- CdMgSeS [Pc], 2/2 SL: revPBE (remark: doubtful) hole effective mass m_h* harmonically averaged over directions 0.819 m0
- ZnMgHg2Se2Te2 [Pmm2], 2/2 SL: DFT-HSE06 theoretical energy band gap 0.79 eV
- HfSn3Se4S4 [Cm], 2 + 2 superlattice: optB88-vdW volume 25.5 Å³/atom
- PtNi4GeSi2 [Pmm2], 2/2 SL: DFT-PBE volumetric mass density 9.283 g cm⁻³, average distance from each atom to its closest neighbor 2.355 Å, a-axis length 2.883 Å, unit cell dimension b 13.62 Å, cell length c 5.092 Å, average distance d_avg from Ge to the 10 nearest atoms 2.603 Å
- TiSiO4 [Cmmm]: DFT-PBE electron effective mass 0.83 m0
- CuNiCo [Imm2]: DFT (LDA) (remark: doubtful: it includes the strain energy of another functional's geometry) heat of formation 0.10 eV/atom
- Pd2Co2Si3Ge [Pm]: DFT-PBEsol mean density of states in a window of roughly ±0.4 eV centred on E_F 0.383 states/eV per atom
- BiAgBa [P63/mmc]: DFT-PBEsol bulk modulus K 40 GPa
- 1T-TiS2 [P-3m1]: r2SCAN+D3(BJ) volumetric mass density 3.261 g cm⁻³, average distance from each atom to its closest neighbor 2.416 Å, a-axis length 3.404 Å, cell length c 5.685 Å, average distance d_avg from S to the 3 nearest atoms 2.416 Å [lab value: density = 3.22 g/cm³ (293 K), a = 3.4, c = 5.69 Å (CdI2 type)]
- hcp Co [P63/mmc]: DFT-PBEsol ρλ product along [001] 4.721 10⁻¹⁶ Ω m²
- BaPBr [Cc]: SevenNet-l3i5 (machine-learned potential) (remark: doubtful: it relaxed to a cell whose proportions differ from the given one's by over 8%) Hill-averaged shear modulus G_H 10.76 GPa, VRH Young's modulus 28.65 GPa, highest zone-center phonon frequency of the computed cell 307.2 cm^-1, isotropic Poisson ratio (VRH) 0.331, longitudinal acoustic velocity (polycrystalline average) 3.250 km/s, transverse sound velocity v_t of the polycrystalline aggregate 1.632 km/s
- Zn2CdMgO4 [P4/mmm], 1/1 SL: GW (G0W0@PBE) theoretical energy band gap 1.36 eV
- B1 CsCl: DFT-PBE electron effective mass 0.43 m0
- In2AsSb [P-4m2]: DFT-PBE heat of formation -0.16 eV/atom
- Zn2PBr [P3m1]: PET-OMat-S+D3(BJ) (machine-learned potential) volume 23.4 Å³/atom
- PbI2, isolated sheet, two monolayers in the same orientation, iodine above lead: SCAN ionization potential (IP) 6.59 eV